## As1 Cl1 Te1 (P3m1)
r2SCAN+D3(BJ) results
bulk modulus: 32 GPa

## Al5 As2 N2 P1 (Imm2)
SCAN+rVV10 results
density of states within about 0.2 eV of the Fermi level: 0.022 states/eV per atom

## Y8Te3 (R-3m), at 4 GPa
r²SCAN results
change in volume: -7.510 %

## Br2 Cl4 Se1 Tl2 (I4/mmm), (001) in-plane biaxial strain of +3%, no out-of-plane cell relaxation
GGA-PBEsol results
mean electron mass: 0.47 m_e

## Mo3 Se5 Te3 Ti1 (Cm), (100) in-plane biaxial strain of +2.25%, no out-of-plane cell relaxation
rev-vdW-DF2 results
density of states within about 0.4 eV of the Fermi level: 0.414 states/eV per atom
energy relative to the unstrained cell: 10.41 meV/atom
mean in-plane stress, positive in tension: 3.228 GPa

## Cu1 Hg2 In1 S4 (Cm), -3.6% equibiaxial strain in (100)
HSE03 results
theoretical band gap: 0.41 eV

## Ca3 In1 Ni8 (R3m), external pressure of 15 GPa
SG4 results
density of states within about 0.4 eV of the Fermi level: 0.745 states/eV per atom

## Mo5Ir3Ni2 (Cm), at 10 GPa
HSE results
theoretical band gap: 0.00 eV

## La3CP (Cmcm)
r2SCAN-L results
remark: doubtful: it includes the strain energy of another functional's geometry
energy of formation: -0.76 eV/atom

## Lu6 N2 O3 (C2/m)
GGA-PBEsol results
bulk modulus: 154 GPa

## Nb1 Ta2 W8 (C2/m)
PET-MAD-S 1.6 (machine-learned potential) results
bulk modulus: 206 GPa

## Ni7 Pd2 (P-31m)
MACE-MPA-0 (machine-learned potential) results
volume: 12.1 Å³/atom

## MgYIr4 (F-43m)
MACE-MPA-0 (machine-learned potential) results
longitudinal speed of sound in a polycrystal: 4.442 km/s
transverse speed of sound in a polycrystal: 2.078 km/s
elastic Debye temperature: 269.3 K

## Al4 Cu1 Ge2 Sc1 (R-3m)
PET-OMat-S (machine-learned potential) results
remark: without LO-TO splitting
top optical phonon: 300 cm-1

## C6H5N3OS (P2_1), external pressure of 2 GPa
r2SCAN+D3(BJ) results
longest distance from S to its first shell of neighbours: 1.712 Å
change in volume: -9.218 %

## Bi1 Rb1 Zn1 (P4/nmm)
LDA results
energy of formation: -0.24 eV/atom

## Bi4 O9 Y2 (C2/m)
MACE-MPA-0 (machine-learned potential) results
shear modulus (Hill average): 24.75 GPa
Young's modulus (Hill average): 67.65 GPa
Poisson's ratio (Hill average): 0.367
longitudinal speed of sound in a polycrystal: 3.869 km/s
transverse speed of sound in a polycrystal: 1.775 km/s
elastic Debye temperature: 234.8 K

## Cd1 Cs2 H1 P1 (P2_1/m)
r²SCAN results
remark: doubtful
mean electron mass: 0.45 m_e

## Mg3 N2 (P-3m1), (11-20) in-plane biaxial strain of +3%, no out-of-plane cell relaxation
HSE results
mean distance to the nearest neighbour: 2.146 Å
shortest distance from Mg to its first shell of neighbours: 2.074 Å
longest distance from Mg to its first shell of neighbours: 2.505 Å

## Hf3 S2 Se6 V1 (P3m1)
r2SCAN+D3(BJ) results
theoretical band gap: 0.00 eV

## Cr5 Mo2 (I4/mmm)
revTPSS results
remark: doubtful: it includes the strain energy of another functional's geometry
energy of formation: 0.12 eV/atom

## Ni6TeSe7 (Cm)
rVV10 results
density of states within about 0.4 eV of the Fermi level: 0.545 states/eV per atom

## Ir4 Mg3 Nb1 (I4/mmm)
r²SCAN results
volume: 15.1 Å³/atom

## Co1 Ge1 Ni3 Pd2 Si5 (Pmm2)
r²SCAN results
volume: 12.5 Å³/atom